Computed values

electron-induced heterolysis Ge(OAc)2 → Ge(OAc)⁺ + OAc⁻ in the gas phase by r²SCAN-D4//ωB97X-D3(BJ) (remark: not checked against measurements) -> minimum energy thermochemically required for the reaction at 0 K 7.88 eV
gas-phase ion-pair formation e⁻ + SnEt2Cl2 → SnEt2Cl⁺ + Cl⁻ + e⁻ by ωB97M-V//ωB97X-D3(BJ) (remark: not checked against measurements) -> minimum energy thermochemically required for the reaction at 0 K 7.25 eV
the gas-phase dissociative ionization e⁻ + V(NMe2) → V⁺ + NMe2 + 2 e⁻ by PBE0-D3(BJ)//ωB97X-D3(BJ) (remark: not checked against measurements) -> minimum energy thermochemically required for the reaction at 0 K 9.67 eV
gas-phase dissociative ionization e⁻ + SeCl(OEt) → Se(OEt)⁺ + Cl + 2 e⁻ by CCSD(T)//ωB97X-D3(BJ) (remark: not checked against measurements) -> minimum energy thermochemically required for the reaction at 0 K 11.21 eV
the gas-phase ion-pair formation e⁻ + AsMe → As⁻ + CH3⁺ + e⁻ by CCSD(T)//ωB97X-D3(BJ) (remark: not checked against measurements) -> minimum energy thermochemically required for the reaction at 0 K 11.35 eV
dissociative electron attachment to gas-phase ReOF yielding O⁻ and ReF by ωB97M-V//ωB97X-D3(BJ) (remark: not checked against measurements; a ground state's spin is unsure) -> minimum energy thermochemically required for the reaction at 0 K 4.98 eV
EI fragmentation pathway SnI + e⁻ → Sn⁺ + I + 2e⁻ (gas phase) by ωB97M-V//ωB97X-D3(BJ) (remark: not checked against measurements) -> minimum energy thermochemically required for the reaction at 0 K 9.70 eV
the gas-phase dissociative ionization e⁻ + Ru(CO)2(NH3) → Ru(CO)2⁺ + NH3 + 2 e⁻ by B2GP-PLYP-D3(BJ)//ωB97X-D3(BJ) (remark: not checked against measurements) -> minimum energy thermochemically required for the reaction at 0 K 9.37 eV
gas-phase dissociative ionization e⁻ + AlH2(NHtBu) → AlH2⁺ + NHtBu + 2 e⁻ by B2GP-PLYP-D3(BJ)//ωB97X-D3(BJ) (remark: not checked against measurements) -> minimum energy thermochemically required for the reaction at 0 K 11.43 eV
gas-phase dissociative ionization e⁻ + GaMe2(SiCl3) → GaMe(SiCl3) + CH3⁺ + 2 e⁻ by PBE0-D3(BJ)//ωB97X-D3(BJ) (remark: not checked against measurements) -> minimum energy thermochemically required for the reaction at 0 K 13.06 eV
gas-phase dissociative ionization e⁻ + HfBr(NMe2) → HfBr⁺ + NMe2 + 2 e⁻ by PBE0-D3(BJ)//ωB97X-D3(BJ) (remark: not checked against measurements; the spin-orbit correction may lower a closed shell slightly too much) -> minimum energy thermochemically required for the reaction at 0 K 10.93 eV
PHCl⁺ formation from gas-phase PHCl2 (e⁻ + PHCl2 → PHCl⁺ + Cl + 2e⁻) by ωB97M-V//ωB97X-D3(BJ) (remark: not checked against measurements) -> minimum energy thermochemically required for the reaction at 0 K 12.34 eV
the gas-phase dissociative electron attachment e⁻ + Au(PH3) → Au⁻ + PH3 by r²SCAN-D4//ωB97X-D3(BJ) (remark: not checked against measurements) -> minimum energy thermochemically required for the reaction at 0 K -1.09 eV
the gas-phase ion-pair formation e⁻ + CoO(OH)2 → Co(OH)2⁺ + O⁻ + e⁻ by CCSD(T)//ωB97X-D3(BJ) (remark: not checked against measurements; some of this molecule's thresholds have a large triples correction) -> minimum energy thermochemically required for the reaction at 0 K 10.61 eV
gas-phase electron-impact dissociative ionization Zn(SiCl3)Cl + e⁻ → Cl⁺ + Zn(SiCl3) + 2e⁻ by B2GP-PLYP-D3(BJ)//ωB97X-D3(BJ) (remark: not checked against measurements) -> minimum energy thermochemically required for the reaction at 0 K 17.30 eV
gas-phase dissociative electron attachment e⁻ + MnCp2 → MnCp + Cp⁻ by B2GP-PLYP-D3(BJ)//ωB97X-D3(BJ) (remark: not checked against measurements; a ground state's spin is unsure) -> minimum energy thermochemically required for the reaction at 0 K 0.95 eV
dissociative electron attachment to gas-phase SeO2Br yielding O⁻ and SeOBr by r²SCAN-D4//ωB97X-D3(BJ) (remark: not checked against measurements) -> minimum energy thermochemically required for the reaction at 0 K 1.20 eV
gas-phase dissociative electron attachment e⁻ + GeCl3(NMe2) → GeCl2(NMe2)⁻ + Cl by r²SCAN-D4//ωB97X-D3(BJ) (remark: not checked against measurements) -> minimum energy thermochemically required for the reaction at 0 K 0.77 eV
gas-phase dissociative electron attachment e⁻ + SiMe2Et → SiMeEt + CH3⁻ by ωB97M-V//ωB97X-D3(BJ) (remark: not checked against measurements) -> minimum energy thermochemically required for the reaction at 0 K 2.51 eV
gas-phase dissociative electron attachment e⁻ + CF3CF=CHF → CHF=CF + CF3⁻, parent molecule: (Z)-1,2,3,3,3-pentafluoropropene by r²SCAN-D4//ωB97X-D3(BJ) (remark: not checked against measurements) -> minimum energy thermochemically required for the reaction at 0 K 2.84 eV
gas-phase dissociative ionization e⁻ + GaMe(tBu) → GaMe + tBu⁺ + 2 e⁻ by CCSD(T)//ωB97X-D3(BJ) (remark: not checked against measurements) -> minimum energy thermochemically required for the reaction at 0 K 7.80 eV
dissociative electron attachment to gas-phase ZrF3(NH2) forming NH2⁻ and ZrF3 by ωB97M-V//ωB97X-D3(BJ) (remark: not checked against measurements) -> minimum energy thermochemically required for the reaction at 0 K 3.69 eV
gas-phase ion-pair formation e⁻ + AlCl3(py) → AlCl3⁻ + pyridine⁺ + e⁻, py: pyridine by r²SCAN-D4//ωB97X-D3(BJ) (remark: not checked against measurements) -> minimum energy thermochemically required for the reaction at 0 K 9.11 eV
gas-phase electron-impact dissociative ionization CF3CH2 + e⁻ → H⁺ + CF3CH + 2e⁻, parent molecule: 2,2,2-trifluoroethyl radical by B2GP-PLYP-D3(BJ)//ωB97X-D3(BJ) (remark: not checked against measurements) -> minimum energy thermochemically required for the reaction at 0 K 18.33 eV
gas-phase electron-impact dissociative ionization PtCl(CO) + e⁻ → Cl⁺ + Pt(CO) + 2e⁻ by CCSD(T)//ωB97X-D3(BJ) (remark: not checked against measurements) -> minimum energy thermochemically required for the reaction at 0 K 15.87 eV
gas-phase dissociative ionization e⁻ + IrCp(CO)(CNMe) → IrCp(CO)⁺ + CNMe + 2 e⁻, CNMe: methyl isocyanide by r²SCAN-D4//ωB97X-D3(BJ) (remark: not checked against measurements) -> minimum energy thermochemically required for the reaction at 0 K 10.17 eV
the gas-phase ion-pair formation e⁻ + furan → C4H3O⁺ (SMILES [c]1ccoc1) + H⁻ + e⁻ by r²SCAN-D4//ωB97X-D3(BJ) (remark: not checked against measurements) -> minimum energy thermochemically required for the reaction at 0 K 12.98 eV
dissociative electron attachment to gas-phase SiOClBr yielding Br⁻ and SiOCl by B2GP-PLYP-D3(BJ)//ωB97X-D3(BJ) (remark: not checked against measurements) -> minimum energy thermochemically required for the reaction at 0 K 0.33 eV
gas-phase electron-impact dissociative ionization IrOBr + e⁻ → Br⁺ + IrO + 2e⁻ by ωB97M-V//ωB97X-D3(BJ) (remark: not checked against measurements; unsure, as CCSD(T) disagrees; a ground state's spin is unsure) -> minimum energy thermochemically required for the reaction at 0 K 15.02 eV
dissociative electron ionisation of an isolated SiH3(NiPr2) molecule into SiH3⁺, neutral NiPr2 and 2 outgoing electrons by B2GP-PLYP-D3(BJ)//ωB97X-D3(BJ) (remark: not checked against measurements) -> minimum energy thermochemically required for the reaction at 0 K 11.75 eV
gas-phase dissociative electron attachment e⁻ + ZnCl2(SMe2) → ZnCl(SMe2) + Cl⁻ by B2GP-PLYP-D3(BJ)//ωB97X-D3(BJ) (remark: not checked against measurements) -> minimum energy thermochemically required for the reaction at 0 K 1.04 eV
the gas-phase ion-pair formation e⁻ + Ru(Me-amd)2(CO)2 → Ru(Me-amd)2(CO)⁻ (rearranged) + CO⁺ + e⁻, Me-amd: N,N'-dimethylacetamidinato by PBE0-D3(BJ)//ωB97X-D3(BJ) (remark: not checked against measurements) -> minimum energy thermochemically required for the reaction at 0 K 15.08 eV